Calculated properties

When an O-Hf3 dangling bond near the amorphous-HfO2/monolayer-MoS2 heterointerface (1.8 Å into the amorphous HfO2 from interface 1, total charge 0, reaction: O-H → bare O + H on a nearby anion) is calculated with HSE06+D3(BJ) (remark: one path at one site in one model; not checked against measurements), the forward barrier is 0.68 eV, the reverse barrier is 1.10 eV and the reaction energy (final less initial state) is -0.42 eV.
When an O vacancy near the interface in HfO2/SiO2/Si(110) (2.0 Å into the amorphous SiO2 from interface 3, the second interface of SiO2 with HfO2, total charge +1, reaction: H in the O vacancy → the vacancy + H on a nearby anion) is calculated with r2SCAN (remark: one path at one site in one model; not checked against measurements), the forward barrier is 2.67 eV.
When an As dangling bond (backed by one Al, one Ga and one In) near the interface of Al2O3 on As-terminated In0.5Ga0.5As(001) (1.0 Å into the In0.5Ga0.5As from interface 2, the lower As-terminated (001) face of In0.5Ga0.5As against Al2O3, total charge 0, reaction: As-H → bare As + H on a nearby anion) is calculated with r2SCAN (remark: one path at one site in one model; may include a change elsewhere in the stack; more than one step, with one saddle converged; not checked against measurements), the forward barrier is 0.96 eV and the reverse barrier is 0.55 eV.
We ran HISS on an N vacancy near the interface of Si3N4 on the polar faces of Al0.25Ga0.75N (5.3 Å into the amorphous Si3N4 from interface 2, the N face, (000-1), of Al0.25Ga0.75N against Si3N4, total charge +2, reaction: H in the N vacancy → the vacancy + H on a nearby anion) (remark: one path at one site in one model; a route with other bond changes is lower; not checked against measurements) and found that its forward barrier is 1.85 eV.
When an interface-adjacent O vacancy for o-HfO2(100) on a-SiO2 (1.8 Å into the orthorhombic HfO2 from interface 1, total charge 0, reaction: the O vacancy + H2 → 2 H on its cations) is calculated with HISS (remark: one path at one site in one model; an end point may not be fully relaxed; more than one step, with one saddle converged; not checked against measurements), the forward barrier is 0.55 eV.
When a threefold-coordinated Si with two O and one Si neighbours and an unpaired dangling bond, near the SiO2/Si(111) interface (1.4 Å into the amorphous SiO2 from interface 1, total charge 0, reaction: Si• + HF → Si-F + H) is calculated with LC-ωPBE (remark: one path at one site in one model; the released atom ends up bonded, not free; not checked against measurements), the forward barrier is 0.34 eV.
When near-interfacial oxygen vacancy in the HfO2/Si(001) system (1.0 Å into the amorphous HfO2 from interface 2, the lower (001) face of Si against HfO2, total charge 0, reaction: the O vacancy + H2 → 2 H on its cations) is calculated with RPBE (remark: one path at one site in one model; the H2 is bound to the site; may include a change elsewhere in the stack; not checked against measurements), the forward barrier is 0.08 eV, the reverse barrier is 1.07 eV and the reaction energy (final less initial state) is -0.99 eV.
We ran HSE06 on a Ga dangling bond back-bonded to three N atoms near the interface of SiO2 on the polar faces of GaN (0.7 Å into the GaN from interface 1, the Ga face, (0001), of GaN against SiO2, total charge 0, reaction: among the atoms of Ga-H + H2O, a step that breaks Ga-H and O-H and forms Ga-O, Ga-H and H-H) (remark: one path at one site in one model; a more direct path may be much lower; not checked against measurements) and found that its forward barrier is 1.05 eV and its reverse barrier is 0.04 eV.
When a Si dangling bond (backed by two Si and one Ge) near the interface of SiO2 on Si0.75Ge0.25(110) strained to Si (0.8 Å into the Si0.75Ge0.25 from interface 2, total charge 0, reaction: Si• + HF → Si-F + H) is calculated with r2SCAN+rVV10 (remark: one path at one site in one model; the released atom ends up bonded, not free; not checked against measurements), the forward barrier is 1.33 eV, the reverse barrier is 1.29 eV and the reaction energy (final less initial state) is 0.04 eV.
When O-vacancy defect near the interface of an amorphous La2O3 film on amorphous SiO2 (5.9 Å into the amorphous SiO2 from interface 1, total charge 0, reaction: Si-Si + H2O → Si-OH + H-Si) is calculated with r2SCAN+rVV10 (remark: one path at one site in one model; not checked against measurements), the forward barrier is 1.11 eV, the reverse barrier is 2.35 eV and the reaction energy (final less initial state) is -1.25 eV.
When a Si dangling bond backed by two Si and one Ge near the SiO2/Si0.5Ge0.5(001) interface, with the Si0.5Ge0.5 strained to Si (0.8 Å into the Si0.5Ge0.5 from interface 2, total charge 0, reaction: Si• + HCl → Si-Cl + H) is calculated with HISS (remark: one path at one site in one model; a route with other bond changes is lower; the released atom ends up bonded, not free; not checked against measurements), the forward barrier is 0.66 eV and the reverse barrier is 1.62 eV.
When a regular C-C bond near the interface of SiO2 on the polar faces of 4H-SiC (model 4) (1.1 Å into the 4H-SiC from interface 1, the Si face, (0001), of 4H-SiC against SiO2, total charge +1, reaction: among the atoms of C-H-C, a step that breaks C-H and forms C-C and O-H) is calculated with r2SCAN (remark: one path at one site in one model; a more direct path may be much lower; not checked against measurements), the forward barrier is 1.41 eV.
When a Si dangling bond with three Si back-bonds in the near-interface region of Si(001) covered by Al2O3 (0.5 Å into the Si from interface 2, the lower (001) face of Si against Al2O3, total charge 0, reaction: Si-F + H2O → Si-OH + HF) is calculated with HSE06 (remark: one path at one site in one model; an end point may not be fully relaxed; more than one step, with one saddle converged; not checked against measurements), the forward barrier is 1.42 eV.
When an intact Al-O bond near the interface of a-Al2O3 on SnO(001) (0.4 Å into the amorphous Al2O3 from interface 1, total charge 0, reaction: Al-O + H2O → Al-OH + H-O) is calculated with HISS (remark: one path at one site in one model; may include a change elsewhere in the stack; not checked against measurements), the forward barrier is 0.32 eV, the reverse barrier is 1.37 eV and the reaction energy (final less initial state) is -1.06 eV.
We ran HISS on an oxygen vacancy close to the interface between amorphous SiO2 and (-201) β-Ga2O3 (2.9 Å into the β-Ga2O3 from interface 1, total charge +1, reaction: H in the O vacancy → the vacancy + H on a nearby anion) (remark: one path at one site in one model; not checked against measurements) and found that its forward barrier is 2.29 eV, its reverse barrier is 1.58 eV and its reaction energy (final less initial state) is 0.71 eV.
We ran r2SCAN on oxygen vacancy near the HfO2/GaN(0001) interface (4.8 Å into the amorphous HfO2 from interface 1, the Ga face, (0001), of GaN against HfO2, total charge +1, reaction: H in the O vacancy → the vacancy + H on a nearby anion) (remark: one path at one site in one model; a higher saddle may be missing; not checked against measurements) and found that its forward barrier is 2.76 eV and its reverse barrier is 0.60 eV.